DFT results

CaMg$_{2}$La (Immm) was studied in AM05, where its volume per atom equals 30 Å³/atom.